DFT results

non-crystalline nickel-tantalum-copper (70 at.% Ni, 19 at.% Ta and 11 at.% Cu) by r²SCAN (remark: a learned potential made the glass) -> material density 11.41 g/cm^3, average coordination number 12.2, bond length averaged over all bonds 2.562 Å, E_form -0.0756 eV atom⁻¹
arsenic-tellurium glass (11 at.% As and 89 at.% Te) by r²SCAN+rVV10 (remark: a learned potential made the glass) -> material density 5.690 g/cm^3, E 19.5 GPa, average coordination number 2.36, bond length averaged over all bonds 2.813 Å, E_form 0.124 eV atom⁻¹
non-crystalline cobalt-hafnium (87 at.% Co and 13 at.% Hf) by r²SCAN (remark: a learned potential made the glass) -> material density 10.18 g/cm^3, bond length averaged over all bonds 2.592 Å, E_form -0.0115 eV atom⁻¹
amorphous Zr31Ti28Al26Hf15 oxide by r²SCAN+rVV10 (remark: a learned potential made the glass) -> material density 5.195 g/cm^3, E 140 GPa, mean coordination of the cations 5.76, bond length averaged over all bonds 2.006 Å, E_form -3.46 eV atom⁻¹
amorphous Co84Hf16 by r²SCAN (remark: a learned potential made the glass) -> material density 10.43 g/cm^3, average coordination number 12.5, bond length averaged over all bonds 2.608 Å, E_form -0.0411 eV atom⁻¹
Si24.7B10.3La3O47.1N14.9 glass by r²SCAN+rVV10 (remark: a learned potential made the glass) -> material density 2.822 g/cm^3, E 90.4 GPa, mean coordination of the cations 3.91, bond length averaged over all bonds 1.722 Å, E_form -2.42 eV atom⁻¹
amorphous Ge38Sb19Se43 by r²SCAN+rVV10 (remark: a learned potential made the glass) -> material density 5.045 g/cm^3, E 29.9 GPa, average coordination number 2.98, bond length averaged over all bonds 2.552 Å, E_form -0.0762 eV atom⁻¹
amorphous Sb24Ge5S71 by r²SCAN+rVV10 (remark: a learned potential made the glass) -> material density 3.411 g/cm^3, E 18.0 GPa, bond length averaged over all bonds 2.366 Å, E_form -0.126 eV atom⁻¹
Y42.3Sr3.7O28.1N26 glass by r²SCAN+rVV10 (remark: a learned potential made the glass) -> material density 4.896 g/cm^3, E 94.4 GPa, mean coordination of the cations 5.22, bond length averaged over all bonds 2.329 Å, E_form -2.60 eV atom⁻¹
tin-germanium-tellurium-selenium glass (15 at.% Sn, 21 at.% Ge, 53 at.% Te and 11 at.% Se) by r²SCAN+rVV10 (remark: a learned potential made the glass) -> material density 5.552 g/cm^3, E 23.7 GPa, average coordination number 2.77, bond length averaged over all bonds 2.756 Å, E_form -0.0542 eV atom⁻¹
glassy SiPOx (Si:P = 71:29) by r²SCAN+rVV10 (remark: a learned potential made the glass) -> material density 2.339 g/cm^3, E 63.8 GPa, mean coordination of the cations 4.04, bond length averaged over all bonds 1.601 Å, E_form -2.73 eV atom⁻¹
non-crystalline cobalt-hafnium (88 at.% Co and 12 at.% Hf) by r²SCAN (remark: a learned potential made the glass) -> material density 10.10 g/cm^3, average coordination number 12.5, bond length averaged over all bonds 2.578 Å, E_form -0.00517 eV atom⁻¹
Y/Al-doped SiO2 glass (12 cation % Y and 6 cation % Al) by r²SCAN+rVV10 (remark: a learned potential made the glass) -> material density 2.614 g/cm^3, E 69.9 GPa, mean coordination of the cations 4.23, bond length averaged over all bonds 1.745 Å, E_form -3.07 eV atom⁻¹
Ta15.9Ti9.2Al6.7O68.2 glass by r²SCAN+rVV10 (remark: a learned potential made the glass) -> material density 5.930 g/cm^3, E 101 GPa, mean coordination of the cations 5.34, bond length averaged over all bonds 1.921 Å, E_form -3.12 eV atom⁻¹
gallium-selenium glass (23 at.% Ga and 77 at.% Se) by r²SCAN+rVV10 (remark: a learned potential made the glass) -> material density 4.510 g/cm^3, E 20.4 GPa, bond length averaged over all bonds 2.406 Å, E_form -0.288 eV atom⁻¹
amorphous Al73Hf20Y7 oxide by r²SCAN+rVV10 (remark: a learned potential made the glass) -> material density 4.872 g/cm^3, E 153 GPa, mean coordination of the cations 5.05, bond length averaged over all bonds 1.927 Å, E_form -3.38 eV atom⁻¹
Si25.7Al15.8O25.1N33.3 glass by r²SCAN+rVV10 (remark: a learned potential made the glass) -> material density 2.960 g/cm^3, E 194 GPa, mean coordination of the cations 4.11, bond length averaged over all bonds 1.765 Å, E_form -1.91 eV atom⁻¹
Hf22.6Mg5.1Al4.7La4O63.5 glass by r²SCAN+rVV10 (remark: a learned potential made the glass) -> material density 7.864 g/cm^3, E 132 GPa, mean coordination of the cations 6.03, bond length averaged over all bonds 2.125 Å, E_form -3.60 eV atom⁻¹
Hf23.5Sr10.1Al3.7O62.7 glass by r²SCAN+rVV10 (remark: a learned potential made the glass) -> material density 7.427 g/cm^3, E 106 GPa, mean coordination of the cations 6.12, bond length averaged over all bonds 2.217 Å, E_form -3.60 eV atom⁻¹
Zr21.7Al13.9O64.3 glass by r²SCAN+rVV10 (remark: a learned potential made the glass) -> material density 4.779 g/cm^3, E 150 GPa, mean coordination of the cations 5.82, bond length averaged over all bonds 2.036 Å, E_form -3.50 eV atom⁻¹
Si27.1Al10O50.3N12.6 glass by r²SCAN+rVV10 (remark: a learned potential made the glass) -> material density 2.610 g/cm^3, E 118 GPa, mean coordination of the cations 4.02, bond length averaged over all bonds 1.692 Å, E_form -2.57 eV atom⁻¹
(Ti0.54Hf0.24Zr0.17Si0.05)O2 glass by r²SCAN+rVV10 (remark: a learned potential made the glass) -> material density 5.516 g/cm^3, E 131 GPa, mean coordination of the cations 5.91, bond length averaged over all bonds 2.009 Å, E_form -3.44 eV atom⁻¹
germanium-antimony-selenium-sulfur glass (8 at.% Ge, 49 at.% Sb, 17 at.% Se and 26 at.% S) by r²SCAN+rVV10 (remark: a learned potential made the glass) -> material density 4.885 g/cm^3, E 23.5 GPa, average coordination number 2.72, bond length averaged over all bonds 2.625 Å, E_form -0.0964 eV atom⁻¹
Ta20.4La11.5O68.2 glass by r²SCAN+rVV10 (remark: a learned potential made the glass) -> material density 7.182 g/cm^3, E 79.2 GPa, mean coordination of the cations 6.22, bond length averaged over all bonds 2.190 Å, E_form -3.32 eV atom⁻¹